{"formula": "CdHg3Rh2", "sg": "Cmmm", "xc": "r²SCAN", "V/N [Å³ per atom]": 18.0}